a 5-atom Co cluster on α-cristobalite SiO2(101) with 4.9 F per nm², lowest form found, unreacted with the surface | rev-vdW-DF2 (remark: the same calculation in r2SCAN+rVV10 missed its lab check; rests on an intact structure that is metastable against reacting with the surface; a cluster changed between flat and heaped in this method; the flat form isn't level) | energy gain per atom on clustering of isolated adatoms (positive if clustering is favorable) 2.45 eV | detachment energy of one atom to an isolated adatom 3.40 eV | energy per atom relative to the bulk metal 2.58 eV | binding energy per atom relative to free atoms (positive = bound) 2.59 eV | energy to split into supported clusters of 3 and 2 atoms 3.53 eV
Cu_4 on H-terminated Si(100)-(2×1), one H per dimer atom, best structure from the search, no reaction with the substrate | rev-vdW-DF2 (remark: the same calculation in r2SCAN+rVV10 missed its lab check; an atom lies within the surface; includes the cost of raising sunken adatoms to the surface; rests on an intact structure that is metastable against reacting with the surface; a cluster changed between flat and heaped in this method; the flat form isn't level) | energy gain per atom on clustering of isolated adatoms (positive if clustering is favorable) 0.59 eV | detachment energy of one atom to an isolated adatom 1.04 eV
Pd_3 on clean Ti-terminated TiN(111), best structure from the search, no reaction with the substrate | r²SCAN+rVV10 (remark: this method missed its lab check; the program warned about an electronic state; the slab's magnetism may be an artefact) | energy gain per atom on clustering of isolated adatoms (positive if clustering is favorable) 0.12 eV | detachment energy of one atom to an isolated adatom 0.26 eV | binding energy per atom relative to free atoms (positive = bound) 5.13 eV
2-atom Sn cluster on the bare α-Al2O3(0001) surface, best structure from the search, no reaction with the substrate | r²SCAN+rVV10 (remark: this method missed its lab check) | energy gain per atom on clustering of isolated adatoms (positive if clustering is favorable) 0.55 eV | detachment energy of one atom to an isolated adatom 1.10 eV | binding energy per atom relative to free atoms (positive = bound) 2.47 eV
Cu cluster with 3 atoms on a free-standing MoS2 single layer containing V_S at one in 16 top S sites, best structure from the search, no reaction with the substrate | r²SCAN+rVV10 (remark: this method missed its lab check; each separated part has a vacancy of its own) | energy gain per atom on clustering of isolated adatoms (positive if clustering is favorable) -0.29 eV | detachment energy of one atom to an isolated adatom -0.10 eV